First-principles data

With r2SCAN+D3(BJ), we obtain for the neutral V_Ta defect in orthorhombic tantalum tungsten carbide Ta2W3C5 in Amm2 (30-atom cell, μi = μi(pure element)) (remark: doubtful: it includes the strain energy of another functional's geometry) a formation energy of 5.70 eV.

With DFT (PBEsol), we obtain for the neutral Ti_Hf defect in tetragonal hafnium titanium silicide Hf2TiSi2 in P4/mbm (30-atom cell, μi = μi(pure element)) a formation energy of 0.22 eV.

Calculations on the neutral V_Ag defect (site 1 of 2) in trigonal Ba2Ag intermetallic in P31m (27-atom cell, Ba-rich growth conditions) with r2SCAN meta-GGA (remark: doubtful: it includes the strain energy of another functional's geometry) yield a formation energy of 0.50 eV.

Calculations on a neutral Se vacancy (site 2 of 5) in Cd8S2Se5Te in Cm (32-atom cell, from the pure elements) with DFT (PBEsol) yield a formation energy of 2.59 eV.

Calculations on the neutral Hf_Ni defect in tetragonal hafnium nickel silicide HfNi4Si2 in P4_2/mnm (28-atom cell, μi = μi(pure element)) with mBEEF (remark: doubtful: it includes the strain energy of another functional's geometry) yield a formation energy of 0.66 eV.

With optB86b-vdW, we obtain for the neutral Co_Sn defect in hexagonal tin cobalt germanide SnCo3Ge2 in P6/mmm (36-atom cell, μi = μi(pure element)) (remark: doubtful: it includes the strain energy of another functional's geometry) a formation energy of 2.22 eV.

Calculations on a neutral Pb vacancy (site 6 of 7) in Pb7S3SeTe3 in Cm (42-atom cell, from the pure elements) with mBEEF (remark: doubtful: it includes the strain energy of another functional's geometry) yield a formation energy of 1.96 eV.

With SevenNet-0+D3(BJ) (machine-learned potential), we obtain for the neutral V_O defect (3-fold site) in NaInGe2O6 pyroxene (40-atom cell, μi = μi(pure element)) a formation energy of 3.38 eV.

With DFT (PBEsol), we obtain for the neutral H_i defect in cubic lanthanum aluminum oxide La3AlO in Pm-3m (40-atom cell, μi = μi(pure element)) a formation energy of -0.39 eV.

Calculations on a neutral Nb vacancy (site 2 of 2) in Ca2Nb3O8 in C2/m (26-atom cell, from the pure elements) with DFT-LDA (remark: doubtful: it includes the strain energy of another functional's geometry) yield a formation energy of 1.42 eV.

Calculations on the neutral V_Mg defect (13-fold site) in hexagonal Mg6CuGa2 intermetallic in P-62m (27-atom cell, μi = μi(pure element)) with DFT (PBEsol) yield a formation energy of 0.92 eV.

Calculations on the neutral V_Ca defect (site 2 of 2) in rhombohedral Ca2AgO6I in R3 (30-atom cell, μi = μi(pure element)) with vdW-DF-cx (remark: doubtful: it includes the strain energy of another functional's geometry) yield a formation energy of 9.12 eV.

Calculations on the neutral V_In defect (site 1 of 3) in trigonal gold indium tin antimonide Au4In3Sn2Sb in P3m1 (30-atom cell, μi = μi(pure element)) with r2SCAN meta-GGA yield a formation energy of 0.71 eV.

Calculations on the neutral V_Ge defect (10-fold site) in monoclinic ordered Hf0.25Ti0.75Ge0.5Si1.5 in C2 (36-atom cell, μi = μi(pure element)) with DFT (PBEsol) yield a formation energy of 2.41 eV.

With DFT (PBEsol), we obtain for a neutral Li interstitial in In2GaN3 in Cc (36-atom cell, from the pure elements) a formation energy of 0.57 eV.

Calculations on the neutral V_W defect in tetragonal WPt6Ni intermetallic in P4/mmm (32-atom cell, μi = μi(pure element)) with r2SCAN+rVV10 yield a formation energy of 1.34 eV.

Calculations on the neutral B_i defect in tetragonal titanium niobium carbide TiNbC2 in P4/mmm (32-atom cell, μi = μi(pure element)) with DFT (PBEsol) yield a formation energy of 2.30 eV.

With MACE-MPA-0+D3(BJ) (machine-learned potential), we obtain for the neutral Te_Ga defect (site 4 of 4) in trigonal ordered GaTe0.25S0.75 in P3m1 (32-atom cell, μi = μi(pure element)) a formation energy of 3.08 eV.

With HSE06 hybrid DFT, we obtain for a neutral Te vacancy (next to 2 Cd and 2 Hg) in Cd3HgTe4 in Pmm2 (32-atom cell, from the pure elements) a formation energy of 2.16 eV.

Calculations on the neutral O_i defect in rhombohedral rubidium bismuth fluoride RbBiF6 in R-3 (24-atom cell, μi = μi(pure element)) with DFT-LDA (remark: doubtful: it includes the strain energy of another functional's geometry) yield a formation energy of 1.60 eV.

With HSE06 hybrid DFT, we obtain for the neutral In_Sb defect (site 7 of 7) in triclinic indium gallium antimonide InGa6Sb7 in P1 (28-atom cell, μi = μi(pure element)) (remark: doubtful: it includes the strain energy of another functional's geometry) a formation energy of 1.85 eV.

Calculations on the neutral Si_i defect in rhombohedral Sc8Si3Te4Se in R-3m (32-atom cell, μi = μi(pure element)) with r2SCAN meta-GGA yield a formation energy of 2.72 eV.

With DFT (PBEsol), we obtain for a neutral N interstitial in Ag2Cu in P4/mmm (24-atom cell, Ag-rich) a formation energy of 1.84 eV.

Calculations on the neutral V_Se defect in triclinic ordered PbS0.75Se0.25 in P-1 (32-atom cell, μi = μi(pure element)) with r2SCAN meta-GGA (remark: doubtful) yield a formation energy of 2.43 eV.